Computed values

When Ba5La3Te8 (R-3m) is calculated with r2SCAN+rVV10, with independent particles, the k_film(365 nm) is 0.78 and the refractive index n of the film at 365 nm is 2.85.
We ran r²SCAN on IrK3LiO4 (C2/c) and found that its modulus of rigidity (G) is 18 GPa and its Young's modulus (Y) is 47 GPa.